Computed values

[DFT-PBE] monoclinic RbOH (P2_1/m), ε_biax = +0.8% in the (001) plane: lattice constant a = 4.258 Å, lattice constant b = 4.277 Å, lattice constant c = 6.280 Å, density = 3.068 g/cm³, mean distance to the nearest neighbour = 1.579 Å, shortest distance from O to its first shell of neighbours = 0.973 Å; vs experiment: unstrained RbOH (P21/m): density = 3.2 g/cm³ (298 K)
[DFT-PBE] monoclinic indium aluminum gallium oxide In2AlGaO6 (Cm): mean electron effective mass = 0.22 m_e
[DFT-PBEsol] hexagonal cesium silver oxide Cs3AgO (P6_3/mmc), ε_biax = -3% in the (10-10) plane: energy relative to the unstrained cell = 5.549 meV/atom, mean in-plane stress, positive in tension = -0.755 GPa
[SevenNet-0 (machine-learned potential)] tetragonal tin cadmium zinc oxide Sn2CdZnO4 (P4/mmm): lowest optical phonon at the zone centre (negative if imaginary) = -285.9 cm⁻¹